First-principles data

compound; symmetry; theory; result
Dy3BiO7; Cmcm; r²SCAN; "hole eff. mass (a direction) 0.84 m_e; hole effective mass along b 3.4 m_e; effective mass of holes in the c direction 4.6 m_e"
Mg8Sn2Si; C2/m; r²SCAN; "average QTAIM charge of Mg 1.20 e; average QTAIM charge of Sn -2.99 e; average QTAIM charge of Si -3.34 e"
TaFe9Al2; P4/mmm; r²SCAN; "Ta 5d PDOS at EF (states/eV/Ta atom) 0.25; Fe 3d PDOS at EF (states/eV/Fe atom) 0.37; Al 3p PDOS at EF (states/eV/Al atom) 0.26"
NbV2Ga; P4/mmm; r²SCAN; "⟨V_Bader⟩(Nb) 17.6 Å3; ⟨V_Bader⟩(V) 12.9 Å3; ⟨V_Bader⟩(Ga) 17.9 Å3"
rhombohedral B4C; R-3m; r²SCAN; "elastic constant C11 523 GPa; elastic constant C12 113 GPa; elastic constant C13 72.0 GPa; elastic constant C33 547 GPa; elastic constant C44 155 GPa; elastic constant C14 17.3 GPa"
Zr2Rh5Ge; Pbam; r²SCAN; "Zr 4d PDOS at EF (states/eV/Zr atom) 0.14; Rh 4d PDOS at EF (states/eV/Rh atom) 0.57; Ge 4s PDOS at EF (states/eV/Ge atom) 0.023; Ge 4p PDOS at EF (states/eV/Ge atom) 0.15"
Y2RhSi2; C2/m; r²SCAN; "minimum rhodium–silicon bond distance d_min 2.42 Å; nearest-neighbour Si–Si distance 2.54 Å; minimum yttrium–silicon bond distance d_min 2.89 Å"
Sr4SbP2; I-42d; r2SCAN+rVV10; calculated bandgap energy 0.00 eV
C20H18N8NiS4; P-1; r2SCAN+rVV10; "electron effective mass me* at 3° from c 2.1 m_e; electron effective mass at 19° from the b axis 30 m_e"
NbPt; P4/mmm; r²SCAN; "DOS at EF with SOC 0.55 per eV per atom; cohesive energy with SOC 6.45 eV per atom"
Rb2LiTiSb2; Ibam; r2SCAN+rVV10 shifted to the HSE06 gap; "refractive index extrapolated to infinite wavelength 2.64; clamped-ion dielectric permittivity ε(∞) 6.95; index of refraction at 589 nm 3.27; double refraction at long wavelengths 0.444; birefringence at 589 nm 1.017; photon energy hν at the 1 per micron onset of direct absorption 1.46 eV"
CaNiAs2; I-4m2; r²SCAN; "As-site field-gradient asymmetry parameter 0.22; modulus of the arsenic nuclear quadrupole coupling e²Qq/h 118 MHz; highest-frequency As NQR line 59.4 MHz"